formula  space group  system  theory  remark  result
zinc-blende SiGe  F-43m  P on Si's site next to interstitial H, an ordered alloy, charge +1, spin 1/2, about C3v symmetry, nucleus: Ge with 1 H at 1.85 Å and 3 Si at 2.36 Å, with the most spin  DD-PBE0 on HSE06 geometries  this charge is never the stable one  Voronoi atomic spin population ρ 0.277 electrons
aluminum arsenide  F-43m, no. 216  Mn_Al at the (111) intrinsic stacking fault, charge state -1  r²SCAN  -  net atomic charge of Mn from Bader analysis, site nearest the fault plane 0.97 e; d_min(Mn–X) at the site nearest the fault plane, X = any neighboring atom 2.516 Å; Q_Bader(Mn), far from the fault 0.96 e; Mn nearest-neighbour distance far from the fault plane 2.509 Å
C vacancy near the interface of SiO2 on 4H-SiC(11-20)  -  in 4H-SiC, 3.8 Å from interface 2, site coordinated by 4 Si  HSE  one site in one model; the carrier is trapped on other atoms nearby  net spin polarization N↑ − N↓ in charge state -2 0.00 Bohr magnetons; shortest Si-Si distance across the vacancy in charge state -2 2.57 Å
HF adsorbed on hydroxylated wurtzite ZnO(10-10), with 3.0 terminal OH, 3.0 bridging OH and 3.0 H2O per nm²  -  coverage 0.75 per nm², intact  RPBE-D3//r2SCAN+rVV10  not checked against measurements; at best metastable, as a reacted form is lower in r2SCAN+rVV10  energy of adsorption, negative when adsorption is favorable -0.73 eV
NH2/NH-terminated β-Si3N4(0001) (6.0 NH2/nm², 6.0 NH/nm²)  -  etch step (*N)2(*NH)SiF + HF(g) + H2O(g) → (*N)2SiF2···*NH2 + H2O(g) (HF adding across the Si-N back bond (to *NH), with H2O as the proton's relay; biaxially strained by +4%), periodic slab with a lateral area of 1.62 nm²  r2SCAN+rVV10  -  Δμ per cell along the outward normal (final minus initial surface, any gaseous product removed) -0.05 e Å
germanium  Fd-3m, no. 227  under uniaxial tension along [100], all other stress components relaxed  GGA-PBEsol  -  true tensile stress at 1% strain 0.91 GPa; true tensile stress at 2.5% strain 2.31 GPa; true tensile stress at 5% strain 4.63 GPa; true tensile stress at 7.5% strain 6.87 GPa; true tensile stress at 10% strain 8.98 GPa; true tensile stress at 12.5% strain 10.8 GPa
C in place of one Si atom 1.9 Å below the Si-terminated NbSi2(10-12) surface  -  C relaxes off the site  RPBE on rescaled rev-vdW-DF2 geometries  the same calculation in rev-vdW-DF2 missed its lab check on pure metals  ΔE_sub for C replacing Si, with μ(C) = E(CH4, gas) − 2 E(H2, gas) and μ(Si) = E(solid Si) per atom 3.52 eV; segregation energy E_seg with respect to the same type of site at a depth of 4.1 Å (negative if this site is favoured) -1.11 eV
the reaction SiHCl3* → SiHCl2* + Cl* on Ni/Si-terminated NiSi(111) precovered with 2.6 Si per nm²  -  1.16 nm² cell  harmonic transition-state theory on RPBE//rev-vdW-DF2  -  log10 of the reverse rate constant in s⁻¹ at 300 °C, per site at unit coverages -6.2; common logarithm of the reaction probability per molecule striking the surface from the gas at 300 °C -18.3
interstitial oxygen in amorphous indium gallium oxide (In:Ga = 1:2)  -  at a site where it rests at charge 0 as a peroxide ion, with O bonded to Ga at 1.90 Å, Ga at 1.97 Å, and O bonded to In at 2.15 Å, In at 2.26 Å  HSE  a learned potential made the glass; not checked against measurements, and a related check on crystals missed; one site in one model  charge-state transition level (0/2-) referenced to the VBM 1.71 eV
isolated neutral Ca–Fe diatomic system  -  lowest-lying state found, measured from the free-atom dissociation limit  scalar-relativistic CCSD(T)  not checked against measurements  pair interaction energy at an interatomic distance of 0.5 Å 993.4 eV; pair interaction energy at an interatomic distance of 0.6 Å 532.0 eV; pair interaction energy at an interatomic distance of 0.7 Å 287.5 eV; pair interaction energy at an interatomic distance of 0.8 Å 164.0 eV; pair interaction energy at an interatomic distance of 0.9 Å 98.30 eV; pair interaction energy at an interatomic distance of 1 Å 60.97 eV
monoclinic hafnium oxide  -  H–O complex (H_i–O_i), charge 0, spin 1/2, about C1 symmetry, nucleus: O with 3 Hf at 2.03 to 2.11 Å, 2.35 Å from the atom with the most spin  HSE  this charge is never the stable one  PAW-sphere p spin population of the atom 0.065 electrons
gas-phase dissociation Rh(acac)3⁺ → Rh(acac)2⁺ + acac  -  acac: acetylacetonato  ωB97M-V//ωB97X-D3(BJ)  not checked against measurements; a ground state's spin is unsure  dissociation energy at 0 K 2.85 eV